W at the Σ11 (332)[1-10] symmetric tilt grain boundary in fcc Cu, substituting for Cu 1.1 Å from the boundary plane, one solute atom per 1.20 nm² | r2SCAN meta-GGA (remark: this method missed its lab check) | segregation energy relative to a substitutional site in bulk Cu (negative = favorable segregation) -0.06 eV